Task: estimate the r2SCAN+rVV10 result for single Bi atom on defective monolayer h-BN (free-standing, single B vacancy) (remark: this method missed its lab check; the saddle is unconfirmed).
Answer: energy relative to the free atom (at the transition state for passing through) -0.21 eV, energy relative to bulk Bi (at the transition state for passing through) 2.34 eV and energy relative to an adatom on the pristine sheet (at the transition state for passing through) -0.03 eV

Task: estimate the rev-vdW-DF2 on r2SCAN+rVV10 geometries result for one Ni atom on substrate-free monolayer 1H-WSe$_2$ with an isolated O_Se point defect in the top Se sublayer (remark: the same calculation in r2SCAN+rVV10 missed its lab check).
Answer: energy relative to the free atom (at the transition state for passing through) -0.42 eV and energy relative to an adatom on the pristine sheet (at the transition state for passing through) 2.36 eV

Task: estimate the HSE06-D3(BJ) on r2SCAN+rVV10 geometries result for one Se atom on free-standing monolayer h-BN with a single B vacancy (remark: r2SCAN+rVV10 missed the one such barrier measured; partly strain, at r2SCAN+rVV10's lattice constant).
Answer: energy relative to the free atom (at the transition state for passing through) -2.53 eV and energy relative to an adatom on the pristine sheet (at the transition state for passing through) -2.05 eV

Q: What does HSE06+rVV10 on r2SCAN+rVV10 geometries give for one Ni atom on free-standing monolayer 1H-MoS2 with Nb in place of one Mo (remark: the same calculation in r2SCAN+rVV10 missed its lab check; the path crosses beside the opening)?
A: The energy relative to the free atom (at the transition state for passing through) is 0.33 eV and the energy relative to an adatom on the pristine sheet (at the transition state for passing through) is 2.64 eV.